Computed values

WSi2 (space group I4/mmm), Na_i migration by optB86b-vdW on r2SCAN geometries (remark: not checked against measurements; may not be converged with the cell's size) -> solution energy at the highest saddle (against bulk Na) 9.90 eV